Computed values

compound & case & theory & remark & ⟨d⟩ of the stretching bonds [Å] & bond-parallel Cartesian force constant k$_{∥}$ between the two bonded atoms [eV/Å²] \\
\hline
α-cristobalite SiO2(101) with 4.9 single silanols per nm² & band of the Ru-O stretch of OH bonded to Ru (mixed with the skeletal bend at C bonded to O and Ru; skeletal bend at Ru bonded to two C and three O; one mode per cell) at the reacting site after the step O-Ru(C5H5)(CO)2* + H2O → O-Ru(OH)(CO)2* + CpH (earlier: RuCpEt(CO)2 binds at O-H and loses Et as C2H6), 1.6 nm² cell & r2SCAN+rVV10 & the product may have lower forms & 2.040 & 10.4 \\